Computed values

| Formula | Case | Theory | Remark | IR intensity per cell from the dynamic dipole normal to the surface [km/mol] |
|---|---|---|---|---|
| clean Si(001)-(2×1) surface | band of the twist of SiH2 bonded to C and Ge (mixed with the rock of CH3 bonded to Si; one mode per cell) at the reacting site after the step SiH3CH3(g) → SiH2CH3* + H* (at neighbouring atoms of two dimers in one row (bare Ge and bare Ge)), simulation cell of 2.4 nm² | r2SCAN+rVV10 | not checked against measurements; this method's intensities are noisy on Si and Ge, and weak ones by twofold or more; the product may have lower forms | 0.1 |
| α-cristobalite SiO2(101) with 4.9 Si-CH3 per nm² | band of the antisymmetric C-H stretch of CH3 bonded to Si (16 modes per cell), simulation cell of 1.6 nm² | GGA-PBEsol | not checked against measurements | 0.6 |